Crystal & System & Theory & Remark & log10 of the adsorption rate ratio hydroxylated SiGe/Si$_3$N$_4$ at 250 °C & log10 of the adsorption rate ratio hydroxylated SiGe/Si$_3$N$_4$ at 400 °C & log10 of the adsorption rate ratio hydroxylated SiGe/Si$_3$N$_4$ at 550 °C \\
\hline
Si0.5Ge0.5(100), with OH on each dimer's Si and H on its Ge, on alternate sides of the row versus amorphous Si3N4 with 4.3 NH2 and 4.3 NH per nm² & initial uptake of MoF6 with no inhibitor, precursor at 10 Pa & transition-state theory on HSE06-D3(BJ)//r2SCAN+rVV10 (no better than guessing on published processes) & r2SCAN+rVV10 missed its lab check on sticking probabilities; first steps on ideal surfaces, not a film's selectivity; one patch of a glass that a learned potential made; the slab has a lower form; this approach missed its lab check on selectivity & 0.7 & 1.6 & 2.0 \\